Calculated properties

Crystal, Symmetry, Case, Method, Remark, Ionization potential (IP) [eV]
TiS3, -, "neutral Ti-on-S antisite (Ti_S) (3-fold site) in a sheet, simulation box of 32 atoms", PBEsol, doubtful, 5.02
CuC4N2H4Cl2, C2/m, "sheet, 3 layers", rVV10, -, 5.76
SrH2PbO2Br2, "Cm, No. 8", "(010)-oriented surface, slab thickness = 6.0 Å", HSE06, -, 6.07
TiSnS4, Imma, "(110) surface, 7.5 Å film", WC, -, 6.17
Th2S2SeH2, -, "Bi atom occupying a Se lattice site (Bi_Se) in a sheet, site fraction 1/4", HSE06, -, 6.93
Ag2HgGeS2Se2, "Fmm2, No. 42", "(110)-oriented surface, slab thickness = 14.4 Å", PBEsol, -, 5.87
Rb2AgCoCl6, "P-3m1, No. 164", "(10-10)-oriented surface, slab thickness = 11.8 Å", TM, -, 4.98
KSrRhH6, "F-43m, No. 216", "(110)-oriented surface, slab thickness = 8.1 Å", r2SCAN+D3(BJ)-ATM, -, 5.16
α-Zr2N2S, -, "(11-20)-oriented surface, slab thickness = 7.2 Å", LDA, -, 4.57
BaAlSnH, -, "(11-20)-oriented slab, ca. 11 Å thick, in the ordered crystal's own setting", PBEsol, -, 3.86
TiMoS4, "Cm, No. 8", "isolated sheet, 2 monolayers", rev-vdW-DF2, -, 6.37
ordered Cd0.5Zn0.5S, "Pmn21, No. 31", "(100)-oriented surface, slab thickness = 5.9 Å", PBEsol, -, 6.11
Sc2InN3, P4/nmm, "(001) surface, 13.6 Å film", HSE06, -, 4.47
PdSe, "P42/mmc, No. 131", "(101)-oriented surface, slab thickness = 6.3 Å", r2SCAN+SOC, -, 5.29
Ba2OsH6, "Fm-3m, No. 225", "(111)-oriented surface, slab thickness = 18.4 Å", vdW-DF2, -, 2.42
PbSnTe2, "R3m, No. 160", "(11-20)-oriented surface, slab thickness = 8.8 Å", vdW-DF2, -, 4.92
ordered Hf0.5Ti0.5S2, "C2/m, No. 12", "isolated sheet, 4 monolayers", LDA, -, 6.21
HgGa2Se2, C2/m, "(010) surface, 9.3 Å film", PBEsol, -, 5.01
Ra2TeF2, "I4/mmm, No. 139", "(101)-oriented surface, slab thickness = 8.5 Å", HSE06, -, 2.90
Pb3SSeTe, "C2/m, No. 12", "(110)-oriented surface, slab thickness = 12.4 Å", PBEsol, -, 4.66
VOF, "P41212, No. 92", "(001)-oriented surface, slab thickness = 12.1 Å", HSE06, -, 5.25
RbSnCl2I, "P-1, No. 2", "(110)-oriented surface, slab thickness = 4.6 Å", HLE16, -, 7.35
Li2CaAg2P2, "R-3m, No. 166", "(10-11)-oriented surface, slab thickness = 10.9 Å", r2SCAN+SOC, -, 3.64
KHgSe, C2/m, "(001) surface, 21.7 Å film", WC, -, 3.29
Rb2MgHF3, "Immm, No. 71", "(100)-oriented surface, slab thickness = 10.1 Å", MS0, -, 4.90
NaSrBi, -, "(10-10)-oriented slab, ca. 7 Å thick, in the ordered crystal's own setting", HSE06, -, 3.33
ordered Rb0.8K0.2I, "I4/mmm, No. 139", "(001)-oriented surface, slab thickness = 18.1 Å", LDA, -, 5.84
Sn2OFBr, "Cmme, No. 67", "(110)-oriented surface, slab thickness = 10.3 Å", HISS, -, 6.07
FrCuAs, "C2/m, No. 12", "(110)-oriented surface, slab thickness = 11.9 Å", r2SCAN+SOC, -, 3.80
RbAgS3, "C2/c, No. 15", "(001)-oriented surface, slab thickness = 14.0 Å", rMS-RPBEl, -, 4.50
SrCa5Se6, C2/m, "(010) surface, 18.9 Å film", r2SCAN+D3(BJ), -, 4.59
triclinic CuWO4, -, "(110)-oriented surface, slab thickness = 10.3 Å", r2SCAN, not the ground state, 6.64